Computed values

With SOGGA, we obtain for MgPt2In [P4/mmm] a lowest q = 0 optical phonon frequency ν_opt (minus sign if imaginary) of 96.14 cm^-1.
With r²SCAN, we obtain for Sc2Zr2FeRuCo2 [I4mm] (+2.4% biaxial strain in the (001) plane, other dimensions held) a lowest q = 0 optical phonon frequency ν_opt (minus sign if imaginary) of 109.8 cm^-1.
Calculations on WC-type ZrTe (-1.5% uniaxial strain along [11-20]) with WC yield a lowest q = 0 optical phonon frequency ν_opt (minus sign if imaginary) of 202.0 cm^-1.
Calculations on Ba2CuNiO4 [C2/m] (-2% biaxial strain in the (001) plane) with SevenNet-l3i5+D3(BJ) (machine-learned potential) yield a lowest q = 0 optical phonon frequency ν_opt (minus sign if imaginary) of 62.93 cm^-1.
With r²SCAN, we obtain for In2Al4P5As [P3m1] a lowest q = 0 optical phonon frequency ν_opt (minus sign if imaginary) of 44.37 cm^-1, an average lattice thermal conductivity at 300 K of 28.05 W/m-K, an in-plane (⊥ c) lattice thermal conductivity at 300 K of 35.78 W/m-K and an average lattice thermal conductivity of the isotopically pure crystal at 300 K of 28.09 W/m-K.
Calculations on GeSi3 [I-42d] (+1.5% uniaxial strain along [100]) with PBEsol yield a lowest q = 0 optical phonon frequency ν_opt (minus sign if imaginary) of 107.9 cm^-1.
Calculations on HSbS2 [C2/m] (+2.4% biaxial strain in the (010) plane, other dimensions held) with r2SCAN+D3(BJ) yield a lowest q = 0 optical phonon frequency ν_opt (minus sign if imaginary) of -25.15 cm^-1.
Calculations on Ga3AlNAs3 [Pm] (+1% biaxial strain in the (001) plane) with r²SCAN yield a lowest q = 0 optical phonon frequency ν_opt (minus sign if imaginary) of 60.19 cm^-1.
Calculations on VTaCSe2 [P3m1] (+0.75% biaxial strain in the (11-20) plane) with HSE06+D3(BJ) yield a lowest q = 0 optical phonon frequency ν_opt (minus sign if imaginary) of 115.3 cm^-1.
Calculations on IrPdO4 [Cmmm] (+0.75% biaxial strain in the (001) plane) with SevenNet-0 (machine-learned potential) yield a lowest q = 0 optical phonon frequency ν_opt (minus sign if imaginary) of 86.19 cm^-1.
With PET-OMAD-S (machine-learned potential), we obtain for Hg3Zn5S5Se3 [P3m1] a lowest q = 0 optical phonon frequency ν_opt (minus sign if imaginary) of 16.61 cm^-1.
Calculations on Ti2W7 [P-3m1] with PBEsol yield a lowest q = 0 optical phonon frequency ν_opt (minus sign if imaginary) of 104.7 cm^-1, an ab-plane electron-phonon resistivity at 300 K of 7.303 μΩ-cm, a phonon-limited resistivity along the c axis at 300 K of 9.646 μΩ-cm, an electron-phonon coupling strength λ of 0.308 and an electron mean free path at 300 K of 11.17 nm.
With PBEsol, we obtain for Ti3Co2Cu [P4/mmm] a lowest q = 0 optical phonon frequency ν_opt (minus sign if imaginary) of 81.86 cm^-1.
With PET-OMat-S (machine-learned potential), we obtain for D022 TaNi3 (+2.4% biaxial strain in the (100) plane, other dimensions held) a lowest q = 0 optical phonon frequency ν_opt (minus sign if imaginary) of 141.3 cm^-1.
Calculations on LiYSe2 [I4_1/amd] with r²SCAN yield a lowest q = 0 optical phonon frequency ν_opt (minus sign if imaginary) of 79.20 cm^-1.
Calculations on Na3LuBr6 [R3] with PET-MAD-S 1.6+D3(BJ) (machine-learned potential) yield a lowest q = 0 optical phonon frequency ν_opt (minus sign if imaginary) of 50.62 cm^-1.
Calculations on Ba5In [P4/mmm] (+1.2% biaxial strain in the (100) plane) with MACE-MPA-0 (machine-learned potential) yield a lowest q = 0 optical phonon frequency ν_opt (minus sign if imaginary) of 25.12 cm^-1.
With PET-OMat-S (machine-learned potential), we obtain for GeSn9 [R3m] a lowest q = 0 optical phonon frequency ν_opt (minus sign if imaginary) of 24.33 cm^-1.
With PBEsol, we obtain for MgMoN2 [P6_3/mmc] (+3% biaxial strain in the (10-10) plane) a lowest q = 0 optical phonon frequency ν_opt (minus sign if imaginary) of 103.7 cm^-1, an average high-frequency dielectric constant of 11.68 and a directionally averaged long-wavelength refractive index of 3.417.
With HSE06, we obtain for Ti5Te [Cmmm] a lowest q = 0 optical phonon frequency ν_opt (minus sign if imaginary) of 132.0 cm^-1.
Calculations on In4BAs3Sb2 [R3m] with PET-OMat-S (machine-learned potential) yield a lowest q = 0 optical phonon frequency ν_opt (minus sign if imaginary) of 25.64 cm^-1.
Calculations on gamma-TiCu [P4/nmm] (+1.5% biaxial strain in the (110) plane) with PBEsol yield a lowest q = 0 optical phonon frequency ν_opt (minus sign if imaginary) of 168.8 cm^-1.
With PET-OMat-S (machine-learned potential), we obtain for Ba3BSbO3 [P6_3/mmc] a lowest q = 0 optical phonon frequency ν_opt (minus sign if imaginary) of 41.57 cm^-1, an average lattice thermal conductivity at 300 K of 1.016 W/m-K, an in-plane (⊥ c) lattice thermal conductivity at 300 K of 1.055 W/m-K, a c-axis component of the lattice thermal conductivity tensor at 300 K of 0.938 W/m-K and an average lattice thermal conductivity of the isotopically pure crystal at 300 K of 1.023 W/m-K.
With HSE06, we obtain for alpha-Ti (-2.4% biaxial strain in the (10-10) plane) a lowest q = 0 optical phonon frequency ν_opt (minus sign if imaginary) of 115.8 cm^-1.
Calculations on 1T-TaS2 [P-3m1] (+3.6% uniaxial strain along [11-20], other dimensions held) with r2SCAN+D3(BJ) yield a lowest q = 0 optical phonon frequency ν_opt (minus sign if imaginary) of 207.3 cm^-1.
With PET-OMat-S (machine-learned potential), we obtain for CaGa3Ge [Cm] a lowest q = 0 optical phonon frequency ν_opt (minus sign if imaginary) of 45.16 cm^-1.
Calculations on Mg2YAu2 [I4/mmm] with PBEsol yield a lowest q = 0 optical phonon frequency ν_opt (minus sign if imaginary) of 66.45 cm^-1.
With BEEF-vdW, we obtain for Ca3Ag [P-6m2] a lowest q = 0 optical phonon frequency ν_opt (minus sign if imaginary) of 57.49 cm^-1.
Calculations on Ti2Se [P6_3/mmc] (on the lattice of Zr2Se) with HISS yield a lowest q = 0 optical phonon frequency ν_opt (minus sign if imaginary) of 72.26 cm^-1.
Calculations on MoZn3Ga3 [R-3m] with PET-MAD-S 1.6 (machine-learned potential) yield a lowest q = 0 optical phonon frequency ν_opt (minus sign if imaginary) of 70.98 cm^-1.
With HSE06, we obtain for Y2Ag2Te [P-6m2] (on the lattice of Y2Cu2Te) a lowest q = 0 optical phonon frequency ν_opt (minus sign if imaginary) of -81.94 cm^-1.
Calculations on LaPtSn [P-6m2] (-1.2% biaxial strain in the (11-20) plane) with PET-MAD-S 1.6 (machine-learned potential) yield a lowest q = 0 optical phonon frequency ν_opt (minus sign if imaginary) of 55.62 cm^-1.